| Compound | System | Method | Remark | Bader charge of the reacting Al atom at the transition state [e] | Bader charge of the reacting O atom at the transition state [e] |
|---|---|---|---|---|---|
| a-Al2O3 slab with 7.2 surface OH per nm² | reaction C4H11O3Si* + H2 → Si(nBu)(OH)3 + H* at a full inhibitor layer of butyltrihydroxysilane (bound by Si(nBu)(OH)3 + OH* → SiC4H11O3* + H2O; 3.6 per nm²), supercell area of 1.11 nm² | r2SCAN+rVV10 | one patch of a glass that a learned potential made; the slab has a lower form | 2.58 | -1.55 |